Calculated properties

| formula | case | theory | remark | average ICOHP of the H-Mo bonds for added H coordinated to 2 Mo [eV] | ICOBI bond index of the H–Mo bonds, averaged over added H with Mo coordination number 2 |
|---|---|---|---|---|---|
| initially clean Mo(100) after adsorption of 1.3 H atoms per nm² | 0.79 nm² cell | r2SCAN+rVV10 | from a provisional projection; r2SCAN+rVV10's magnetism here may be an artefact | -2.06 | 0.33 |